Crystal; Case; Functional; Remark; Result
non-crystalline In–Ga–Zn oxide with [In]:[Ga]:[Zn] = 3:1:2; O atom (neighbours Ga at 1.90 Å (which has 5 O), Zn at 1.99 Å (4 O), Zn at 2.08 Å (5 O), In at 2.48 Å (6 O)), undefected host, quenched structure no. 5, broadening width 1 eV, energies corrected to reproduce the experimental peak in ZnO; r2SCAN with half a core hole; "not checked against measurements; a learned potential made the glass"; "cross section at the 1st of 2 maxima in the O K-edge NEXAFS spectrum 1.36 Mb; oxygen K-edge photoabsorption cross section at peak 2 of 2 0.85 Mb"
nitrogen substituting for oxygen in amorphous gallium zinc oxide with Ga:Zn = 1:2; O site with Ga–O = 1.77 Å and Zn–O = 1.90, 1.96 Å before defect formation, EF = E_CBM, chemical potentials from ½N2 and ½O2; DFT (r2SCAN); "a learned potential made the glass; not checked against measurements, and a related check on crystals missed; a single hole may be bound too weakly; one site in one model"; ΔEf (charge 0) 4.48 eV
Br-for-NH2 exchanged AlN(10-10) at 6.5 per nm², with one NH2 on each top Al and one H on each top N before the exchange; reaction NH2(surface) + 1/2 Br2(g) → Br(surface) + 1/2 N2(g) + H2(g), A = 0.93 nm² per surface cell; HSE06//r2SCAN+rVV10; not checked against measurements; mean energy change of the reaction on going from zero to this coverage -0.03 eV
amorphous InGaZnO4 with 6.9 OH/nm²; "band of the Ga-O stretch of OH bonded to Ga and W (mixed with the antisymmetric W-F stretch of F bonded to W; Ga-F stretch of F bonded to Ga and W; one mode per cell) at the reacting site before the step O-H* + O-WF5* → (O)2WF4* + HF (earlier: WF6 binds at O-H and loses F as HF), A_cell = 1.2 nm²"; rev-vdW-DF2; "not checked against measurements; one small patch, and a learned potential made the glass"; IR intensity per cell with the field normal to the surface 4.0 km/mol
a-GeSe2; reaction Se-Se + HBr → Se-Br + H-Se of one molecule with one Se-Se bond, chosen typical bond 2.35 Å, attacked Se 1×Se + 1×Ge, leaving Se 1×Se + 1×Ge at 91° to the bond; r2SCAN+rVV10; "this method missed its lab check on reaction energies; a learned potential made the glass; includes a lasting rearrangement of the glass"; "ΔG of reaction at 25 °C, 1 bar per gas 0.65 eV; ΔG of reaction at 400 °C, 1 bar per gas 1.18 eV; ΔG of reaction at 900 °C, 1 bar per gas 1.86 eV"
the reaction Ru(PhEt)(chd)* + O* → Ru(PhEt)* + cyclo[CH(O)CH2CH2CHCHCH]* on Ru(10-15); PhEt: ethylbenzene, chd: 1,3-cyclohexadiene; RPBE//rev-vdW-DF2; "a bond is so stretched that an adsorbate may be little more than its pieces; an adsorbate's ring lies on the surface, and has nearly left its metal; the saddle is only one stage's, and another may be higher; the barrier may be too low, as DFT didn't follow the whole path; the barrier may be far too high, as the path may not begin at the reactant's lowest pose; the path may not begin at the reactant's pose; DFT didn't follow the whole path; the saddle is mainly another motion than the bond's breaking"; ΔE‡ from the separately adsorbed reactants 2.94 eV
gaseous nitrosyl fluoride (FNO); N atom (bonded to O and F), one molecule in free space; CCSD(T) with a fixed core hole on r2SCAN+rVV10 geometries; less sure, as its T1 diagnostic is high; EB(N 1s) − EB(N 1s of N bonded to 3 H in gas-phase NH3) 7.66 eV
pristine Ta(110); ordered monolayer of the thiol C6HF5S (R-SH → RS* + ½ H2, R = pentafluorophenyl); optB88-vdW on rev-vdW-DF2 geometries; "not checked against measurements; a small difference, which magnifies errors; at one density or more, a packing with broken molecules is lower, so the layer may not last"; grafting energy per additional molecule between grafting densities of 3.72 and 4.35 nm⁻² (negative = favourable) -3.2 eV